rev-vdW-DF2 predicts that Pd₂La₂GeAs (P-6m2, no. 187) has a N(E) within ~0.2 eV of EF of 0.587 states/eV per atom.
SevenNet-l3i5 (machine-learned potential) predicts that WTiC (I4₁md, no. 109) (remark: doubtful: it relaxed to a cell whose proportions differ from the given one's by over 8%) has a GH of 74.49 GPa, a VRH-averaged elastic modulus E of 201.2 GPa, a second-order elastic constant C11 of 339.8 GPa, a second-order elastic constant C12 of 150.6 GPa, a second-order elastic constant C13 of 186.6 GPa and a second-order elastic constant C33 of 293.6 GPa.
PET-OMAD-S (machine-learned potential) gives chalcopyrite InAgS₂ (I-42d, no. 122) a GH of 15.25 GPa, a VRH-averaged elastic modulus E of 42.21 GPa, a second-order elastic constant C11 of 73.15 GPa, a second-order elastic constant C12 of 55.74 GPa, a second-order elastic constant C13 of 54.72 GPa and a second-order elastic constant C33 of 69.31 GPa.
MACE-MPA-0 (machine-learned potential) gives HfCu4ZnAl2 (P4/mmm) (remark: without LO-TO splitting) a highest phonon wavenumber at q = 0 (without LO–TO splitting) of 276 cm-1.
DFT-PBEsol predicts that half-Heusler ScPdBi (F-43m) has a formation energy per atom of -0.86 eV/atom.
PET-OMAD-S+D3(BJ) (machine-learned potential) gives ordered AlP₀.₂Sb₀.₈ (R3m, no. 160) (under 3 GPa pressure) a directionally averaged lattice thermal conductivity κL at room temperature of 13.29 W/(m·K), a κ_lat ⊥ c at room temperature of 15.16 W/(m·K) and an average lattice thermal conductivity of the isotopically pure crystal at room temperature of 13.43 W/(m·K).
DFT-PBEsol predicts that NbHf₂N₃ (Immm, no. 71) (remark: without LO-TO splitting) has a highest phonon wavenumber at q = 0 (without LO–TO splitting) of 559 cm-1.
DFT-HSE06 gives BaCO3 (R3m) a computed band gap Eg of 6.32 eV.